Formula, Space group, Case, Theory, Remark, Result
orthorhombic InAl4P4As, Imm2, "neutral vacancy on the Al sublattice (site 2 of 4), 30-atom supercell, elemental reference states", TM, doubtful: it includes the strain energy of another functional's geometry, ΔE_f 4.32 eV
cubic Nb6RhAu, Pm-3, "Hf atom occupying a Nb lattice site, 1-in-24 replacement", GGA-PBEsol, -, mean density of states in a window of roughly ±0.4 eV centred on E_F 0.983 states/eV per atom